Calculated properties

r2SCAN predicts that Ca6Pt5Ag (Cmmm) has a C11 of 117 GPa, a C12 of 46.7 GPa, a C13 of 54.0 GPa, a C22 of 115 GPa, a C23 of 53.0 GPa and a C33 of 109 GPa.

r2SCAN shifted to the HSE06 gap with spin–orbit coupling predicts that actinium(III) iodide (P6₃/m, no. 176) has a photon energy hν at the 1 per micron onset of direct absorption of 3.97 eV, a theoretical energy difference ΔE (absorption onset minus band gap) of 0.61 eV, a photon energy hν at the 10 per micron onset of direct absorption of 4.47 eV, a direct absorption coefficient at 589 nm of 0.00 per μm and a theoretical maximum power conversion efficiency of a 0.5 μm thick solar cell from direct absorption of 0.2 %.